First-principles data

Zn₃Al₂Se₆ in R3 | a calculation of effective masses (r²SCAN on HSE06's structure, without spin-orbit coupling) | distance from the electrons' edge to the other spin's 0.00 eV | electrons' distance to the next band at their edge 0.92 eV | holes' least distance to the next band, among the states near their edge 0.08 eV | hole mass in the lightest direction 0.47 mₑ | hole mass in the heaviest direction 3.38 mₑ | distance from the holes' edge to the other spin's 0.00 eV
Na₂ZnSiO₄ in Pc | a calculation of effective masses (r²SCAN on HSE06's structure, without spin-orbit coupling) | distance from the electrons' edge to the other spin's 0.00 eV | electrons' distance to the next band at their edge 3.46 eV | holes' least distance to the next band, among the states near their edge 0.00 eV | hole mass in the lightest direction 3.43 mₑ | hole mass in the heaviest direction 30.5 mₑ | distance from the holes' edge to the other spin's 0.00 eV
orthorhombic ZnGeN2 in Pna21 | a calculation of effective masses (r²SCAN on HSE06's structure, without spin-orbit coupling) | distance from the electrons' edge to the other spin's 0.00 eV | electrons' distance to the next band at their edge 2.53 eV | holes' least distance to the next band, among the states near their edge 0.00 eV | hole mass in the lightest direction 0.80 mₑ | hole mass in the heaviest direction 2.38 mₑ | distance from the holes' edge to the other spin's 0.00 eV
GaS in R-3m | r²SCAN | distance from the electrons' edge to the other spin's 0.00 eV | electrons' distance to the next band at their edge 1.32 eV | holes' least distance to the next band, among the states near their edge 1.49 eV | hole mass in the lightest direction 0.20 mₑ | hole mass in the heaviest direction 2.09 mₑ | distance from the holes' edge to the other spin's 0.00 eV
Na2ZnPtO4 in P2/m | a calculation of effective masses (r²SCAN on HSE06's structure, without spin-orbit coupling) | distance from the electrons' edge to the other spin's 0.00 eV | electrons' distance to the next band at their edge 1.38 eV | holes' least distance to the next band, among the states near their edge 0.92 eV | hole mass in the lightest direction 0.75 mₑ | distance from the holes' edge to the other spin's 0.00 eV | holes' distance to the next band at their edge 1.13 eV
Mg₂InSbN₄ in Pmn2₁ | a calculation of effective masses (r²SCAN on HSE06's structure, without spin-orbit coupling) | distance from the electrons' edge to the other spin's 0.00 eV | electrons' distance to the next band at their edge 2.31 eV | holes' least distance to the next band, among the states near their edge 0.00 eV | hole mass in the lightest direction 0.77 mₑ | hole mass in the heaviest direction 3.04 mₑ | distance from the holes' edge to the other spin's 0.00 eV
Cd3TeS2 in Fdd2 | a calculation of effective masses (r²SCAN on HSE06's structure, without spin-orbit coupling) | distance from the electrons' edge to the other spin's 0.00 eV | electrons' distance to the next band at their edge 1.81 eV | holes' least distance to the next band, among the states near their edge 0.00 eV | hole mass in the lightest direction 0.68 mₑ | hole mass in the heaviest direction 1.84 mₑ | distance from the holes' edge to the other spin's 0.00 eV